Within PET-OMAD-S (machine-learned potential), ZnCu₃S₄ (zinc copper sulfide) (P4̄3m) is found to have a transverse speed of sound in a polycrystal of 1.855 km/s and an elastic Debye temperature of 241.7 K.
Within r²SCAN, Ag₂SnGeSi₂P₆ (P1) is found to have a transverse speed of sound in a polycrystal of 2.951 km/s and an elastic Debye temperature of 355.8 K.
Within PBEsol, Na₂TaNbO₆ (sodium tantalum niobium oxide) (R3) is found to have a transverse speed of sound in a polycrystal of 3.367 km/s and an elastic Debye temperature of 489.4 K.
Within SevenNet-l3i5 (machine-learned potential), CaMg3La2Pt4 (C222) is found to have a transverse speed of sound in a polycrystal of 0.882 km/s and an elastic Debye temperature of 106.3 K.
Within MACE-MPA-0 (machine-learned potential), V12CoPd3 (Fm-3) is found to have a transverse speed of sound in a polycrystal of 2.935 km/s and an elastic Debye temperature of 411.6 K.
Sc₄SbTeS₂ (P2/m) was studied in HSE06, where its transverse speed of sound in a polycrystal equals 3.368 km/s and its elastic Debye temperature equals 402.8 K.
the La-Au-Cu-Pt compound LaAuCuPt (Cmc2₁) was studied in PET-MAD-S 1.6 (machine-learned potential), where its transverse speed of sound in a polycrystal equals 1.419 km/s and its elastic Debye temperature equals 175.4 K.
Within PET-OMAD-S (machine-learned potential), Cu₂Ga₄S₆IBr (P1) is found to have a transverse speed of sound in a polycrystal of 2.386 km/s and an elastic Debye temperature of 284.3 K.